Within r2SCAN+rVV10, rhombohedral CsLaZn2Br8 (cesium lanthanum zinc bromide) (No. 148) is found to have an occupied Zn 3d band center relative to the valence band maximum of -5.75 eV, a Br 4p orbital occupancy per atom of 5.5 and an occupied Br 4p band center relative to the valence band maximum of -1.69 eV.